Calculated properties

Zr8C4O (space group P-4m2), neutral C vacancy (V(C)) (site 3 of 3), pure-element reservoirs, 26-atom supercell; optPBE-vdW (remark: doubtful: it includes the strain energy of another functional's geometry); formation energy E_f 2.54 eV
Pt3Si (space group C2/m), Ag substituting for Pt (site 2 of 3), 1 in 24; HSE; electronic density of states near the Fermi level (within about 0.4 eV) 0.207 states/eV per atom